First-principles data

Compound, System, Functional, Remark, Initial-state O 1s binding-energy shift (relative to its element's mean in the defect-free film) [eV], Initial-state O 1s binding-energy shift (relative to the same atom without the defect) [eV]
am-InGaZnO4, "O atom (bonded to 2 In and 2 Zn; 3.78 Å from the defect) at interstitial H (charge -1; as H on metal; nearest metals Ga at 1.6 Å, Zn at 1.8 Å, Zn at 2.9 Å, Zn at 3.2 Å and Zn at 3.3 Å)", r2SCAN, "not checked against measurements; a learned potential made the glass; the structure isn't a minimum in HSE06; usually not the lowest form at this charge; without the cell's charged background, about 0.2 eV higher per unit of positive charge; with the core hole its sign may differ", 0.39, 0.10